Q: What does r²SCAN give for an AlAs2Ga4InP4(010) slab (Cm) (5.9 Å thick) (remark: doubtful: it includes the strain energy of another functional's geometry)?
A: The surface energy σ is 0.9 J m-2.

Q: What does PBE+D3(BJ) give for a cubic indium nitride(110) slab (14.3 Å thick) (remark: doubtful: it includes the strain energy of another functional's geometry)?
A: The surface energy σ is 1.6 J m-2.

Q: What does LDA give for a Fe3Ni2(001) slab (Immm) (6.6 Å thick) (remark: doubtful: it includes the strain energy of another functional's geometry)?
A: The surface energy σ is 2.8 J m-2.

Q: What does Tersoff (force field) give for a CSi3(11-20) slab (P3m1) (10.1 Å thick)?
A: The surface energy σ is 0.8 J m-2.